First-principles data

Crystal; Case; Method; Change in the topmost interlayer distance, relative to its unrelaxed value [%]
smooth, clean B20-CoSi(111) surface, Si-terminated; cut leaving the top layer 0.24 Å over a (Co) layer, smallest surface repeat unit; DFT-r2SCAN; 146.7